DFT results

With LDA, we obtain for the (110) surface of LaTiSi2 [Pmn21] (10.1 Å film) an average DOS within approximately ±0.2 eV of the Fermi level of 0.783 states/eV per atom.

With PBE, we obtain for the (11-20) surface of Ti2PBr [P-6m2] (8.4 Å film) an average DOS within approximately ±0.2 eV of the Fermi level of 0.866 states/eV per atom.